| Crystal | Symmetry | System | Theory | Remark | Result |
|---|---|---|---|---|---|
| ε-InSe | P-6m2 | +2.4% uniaxial strain along [0001], other dimensions held | r²SCAN+D3(BJ) | - | elastic strain energy 1.396 meV per atom; stress along the uniaxial loading direction (positive for tension) 0.588 GPa |
| B2 AlPd | Pm-3m, cubic | biaxially strained by -1.2% in the (001) plane | HISS | doubtful: the k-mesh, or the interpolation on it, may be too coarse | elastic strain energy 1.650 meV per atom; avg. in-plane stress (+ = tension) -1.501 GPa |
| AsIn3S3 | Cm, monoclinic | under uniaxial strain of +1.5% in the [001] direction | AM05 | - | elastic strain energy 0.904 meV per atom; stress along the uniaxial loading direction (positive for tension) 0.678 GPa |
| Ba3O9Sc4 | R-3, rhombohedral | biaxially strained by +1.5% in the (11-20) plane | r²SCAN+rVV10 | - | elastic strain energy 5.564 meV per atom; avg. in-plane stress (+ = tension) 4.089 GPa |
| H6Rb3Rh | Fm-3m, cubic | under uniaxial strain of -2.4% in the [110] direction | DFT (PBEsol) | - | elastic strain energy 1.043 meV per atom; stress along the uniaxial loading direction (positive for tension) -0.877 GPa |
| Cd2Mg3S2Te3 | R3m, rhombohedral | biaxially strained by +2% in the (0001) plane | rSCAN | - | elastic strain energy 5.445 meV per atom; avg. in-plane stress (+ = tension) 1.500 GPa |
| 2H-Se2W | - | under uniaxial strain of -2% in the [0001] direction | r²SCAN+rVV10 | - | elastic strain energy 1.504 meV per atom; stress along the uniaxial loading direction (positive for tension) -1.135 GPa |
| PoTeSe4 | P2/m | +5.4% shear strain between [100] and [010] | BEEF-vdW | - | elastic strain energy 6.870 meV per atom; shear stress 1.278 GPa |
| AgAlSe2 | P-4m2, tetragonal | +2.4% biaxial strain parallel to (001), zero out-of-plane strain | DFT (r2SCAN) | - | elastic strain energy 10.50 meV per atom; avg. in-plane stress (+ = tension) 2.754 GPa |
| IrPdCuGa | F-43m | -2% biaxial strain in the (001) plane | PET-MAD-S 1.6 (machine-learned potential) | - | elastic strain energy 4.502 meV per atom; avg. in-plane stress (+ = tension) -2.387 GPa |
| Ga3AlAs2Sb2 | Pmm2 | +1.6% biaxial strain in the (100) plane | DFT (r2SCAN) | - | elastic strain energy 5.485 meV per atom; avg. in-plane stress (+ = tension) 2.085 GPa |
| Pb4Se2STe | Cm | +2% uniaxial strain along [001] | DFT (PBEsol) | - | elastic strain energy 1.853 meV per atom; stress along the uniaxial loading direction (positive for tension) 1.047 GPa |
| zincblende SZn | - | under uniaxial strain of +1% in the [001] direction | PET-MAD-S 1.6 (machine-learned potential) | - | elastic strain energy 0.409 meV per atom; stress along the uniaxial loading direction (positive for tension) 0.634 GPa |
| rock-salt ZnO | Fm-3m | +1% uniaxial strain along [001] | DFT (r2SCAN) | - | elastic strain energy 0.416 meV per atom; stress along the uniaxial loading direction (positive for tension) 1.358 GPa |
| NOSb | Cc, monoclinic | biaxially strained by +0.5% in the (001) plane | DFT (PBEsol) | - | elastic strain energy 0.076 meV per atom; avg. in-plane stress (+ = tension) 0.122 GPa |
| AgCo2Zr2 | Immm, orthorhombic | biaxially strained by -0.75% in the (001) plane | EAM (force field) | doubtful: it relaxed to a cell whose proportions differ from the given one's by over 8% | elastic strain energy 0.908 meV per atom; avg. in-plane stress (+ = tension) -1.174 GPa |
| SrPdH6 | R-3m | -1.5% uniaxial strain along [0001] | WC | - | elastic strain energy 0.354 meV per atom; stress along the uniaxial loading direction (positive for tension) -0.811 GPa |
| Al2GaN3 | I4/mmm, tetragonal | biaxially strained by -1.6% in the (001) plane | DFT (PBEsol) | - | elastic strain energy 6.720 meV per atom; avg. in-plane stress (+ = tension) -7.900 GPa |
| stannite CdCu2S4Sn | - | under uniaxial strain of -1.2% in the [001] direction | DFT (r2SCAN) | - | elastic strain energy 0.415 meV per atom; stress along the uniaxial loading direction (positive for tension) -0.516 GPa |
| O2SrZn | R-3m, rhombohedral | biaxially strained by +1.2% in the (0001) plane | rigid-ion Morse (force field) | doubtful: it relaxed to a cell whose proportions differ from the given one's by over 8% | elastic strain energy 1.094 meV per atom; avg. in-plane stress (+ = tension) 0.734 GPa |
| O4PtRu | Cmmm, orthorhombic | biaxially strained by -1.2% in the (001) plane | SevenNet-0 (machine-learned potential) | - | elastic strain energy 2.356 meV per atom; avg. in-plane stress (+ = tension) -2.814 GPa |
| NiAs-type BaO | - | under uniaxial strain of +1.2% in the [1-100] direction | DFT (PBEsol) | - | elastic strain energy 0.582 meV per atom; stress along the uniaxial loading direction (positive for tension) 0.894 GPa |
| anatase O2Ti | I4_1/amd, tetragonal | under uniaxial strain of +1.6% in the [001] direction | DFT-LDA | - | elastic strain energy 0.910 meV per atom; stress along the uniaxial loading direction (positive for tension) 1.664 GPa |
| AlGa2InSe3Te | Cm, monoclinic | biaxially strained by +0.8% in the (100) plane | DFT-LDA | - | elastic strain energy 0.997 meV per atom; avg. in-plane stress (+ = tension) 0.744 GPa |
| Ba2GeO4 | I4/mmm | +2% uniaxial strain along [001] | PBEsol+D3 | - | elastic strain energy 2.775 meV per atom; stress along the uniaxial loading direction (positive for tension) 2.931 GPa |
| AlBO4Zn | I-4, tetragonal | biaxially strained by +0.8% in the (001) plane | r²SCAN+D4 | - | elastic strain energy 0.791 meV per atom; avg. in-plane stress (+ = tension) 1.584 GPa |
| cubic antiperovskite Ca3GeO | Pm-3m | +1.5% uniaxial strain along [001], other dimensions held | DFT (PBEsol) | - | elastic strain energy 1.662 meV per atom; stress along the uniaxial loading direction (positive for tension) 1.799 GPa |
| MgZn2N2 | P-3m1 | +2% biaxial strain in the (0001) plane | DFT (r2SCAN) | - | elastic strain energy 7.725 meV per atom; avg. in-plane stress (+ = tension) 5.655 GPa |
| Nb3O8W | Pm-3m, cubic | +2.4% strain along the [111] axis, no transverse cell relaxation | SevenNet-l3i5 (machine-learned potential) | - | elastic strain energy 5.592 meV per atom; stress along the uniaxial loading direction (positive for tension) 6.929 GPa |
| Au2BaO4 | I4_1/a, tetragonal | under uniaxial strain of -1.2% in the [001] direction | r²SCAN+D3(BJ)-ATM | - | elastic strain energy 1.141 meV per atom; stress along the uniaxial loading direction (positive for tension) -1.974 GPa |
| In6WO12 | R-3 | -2.4% uniaxial strain along [0001] | SevenNet-0 (machine-learned potential) | - | elastic strain energy 3.889 meV per atom; stress along the uniaxial loading direction (positive for tension) -4.073 GPa |
| 1T-HfSe2 | P-3m1 | +1.6% uniaxial strain along [1-100], other dimensions held | r²SCAN+D3(BJ) | - | elastic strain energy 2.480 meV per atom; stress along the uniaxial loading direction (positive for tension) 1.950 GPa |